We ran HSE on Gd on Sn's site in alpha-SnO in P4/nmm and found that its d$_{NN}$(Gd–O) at q = +1 is 2.24 angstrom and its Δr(Gd) from the lattice site, q = +1 is 0.02 angstrom.
When a Gd-for-Ga substitution in IGZO in R3m, No. 160 is calculated with r²SCAN, the d$_{NN}$(Gd–O) at q = 0 is 2.13 angstrom and the Δr(Gd) from the lattice site, q = 0 is 0.07 angstrom.
When Gd on Hf's site in HfO2 in P42/nmc is calculated with HSE (remark: this charge state isn't settled), the d$_{NN}$(Gd–O) at q = +1 is 2.20 angstrom, the Δr(Gd) from the lattice site, q = +1 is 0.05 angstrom, the d$_{NN}$(Gd–O) at q = -1 is 2.26 angstrom and the Δr(Gd) from the lattice site, q = -1 is 0.01 angstrom.
We ran HSE on Gd on Y's site in rhombohedral YOF in R-3m (remark: this charge state isn't settled) and found that its d$_{NN}$(Gd–O) at q = +3 is 2.21 angstrom, its Δr(Gd) from the lattice site, q = +3 is 0.22 angstrom, its d$_{NN}$(Gd–O) at q = +2 is 2.22 angstrom, its Δr(Gd) from the lattice site, q = +2 is 0.19 angstrom, its d$_{NN}$(Gd–O) at q = 0 is 2.30 angstrom and its Δr(Gd) from the lattice site, q = 0 is 0.01 angstrom.